First-principles data

Compound; System; Method; Shortest Zn–W interatomic distance [Å]; Q_Bader of solute Zn [e]; Expansion normal to the boundary relative to the clean boundary [Å]
Zn at the Σ5 (310)[001] symmetric tilt grain boundary in bcc W; substituting for W, 1.26 solute atoms per nm²; r2SCAN; 2.58; -0.16; -0.02